lanthanum aluminum germanide in I4$_{1}$md by r²SCAN+SOC => DOS within ~0.2 eV of E$_{F}$ 0.188 states/eV per atom
TaNbC in P3m1 by PBE => DOS within ~0.2 eV of E$_{F}$ 0.292 states/eV per atom
AgNiAsCl in R3m by PBEsol => DOS within ~0.2 eV of E$_{F}$ 0.660 states/eV per atom, mean magnitude of the group velocity on the Fermi surface 2.812 10⁵ m/s
GaAl in Cm by r2SCAN => DOS within ~0.2 eV of E$_{F}$ 0.364 states/eV per atom
HfNbO4 in P-4m2 by r2SCAN => DOS within ~0.2 eV of E$_{F}$ 0.657 states/eV per atom
TiGeSi in C2/c, +1.6% biaxial strain in the (001) plane by WC => DOS within ~0.2 eV of E$_{F}$ 0.357 states/eV per atom
zirconium(III) nitride in P6$_{3}$/mmc, +1.5% biaxial strain in the (0001) plane by r2SCAN => DOS within ~0.2 eV of E$_{F}$ 0.253 states/eV per atom, energy relative to the unstrained structure 9.650 meV per atom, average in-plane normal stress (+ tensile, − compressive) 8.663 GPa
Ga$_{4}$S$_{3}$Te$_{3}$ in C2/m, on the lattice of Sb4S3Te3 by r2SCAN => DOS within ~0.2 eV of E$_{F}$ 0.321 states/eV per atom
GeBiSbSe$_{4}$ in R3m by revPBE+D3(BJ) => DOS within ~0.2 eV of E$_{F}$ 0.392 states/eV per atom
TiW$_{3}$ in C2/m, +2% uniaxial strain along [010] by PBEsol => DOS within ~0.2 eV of E$_{F}$ 0.691 states/eV per atom, energy relative to the unstrained structure 4.799 meV per atom, uniaxial normal stress (compression negative) 5.024 GPa
Pt2PdNiSi4 in Pm by PBE => DOS within ~0.2 eV of E$_{F}$ 0.303 states/eV per atom
NbMoN$_{2}$ in P$\bar{3}$m1, -1.2% biaxial strain in the (10-10) plane by PBE => DOS within ~0.2 eV of E$_{F}$ 0.403 states/eV per atom, mean magnitude of the group velocity on the Fermi surface 5.880 10⁵ m/s, energy relative to the unstrained structure 6.627 meV per atom, average in-plane normal stress (+ tensile, − compressive) -8.312 GPa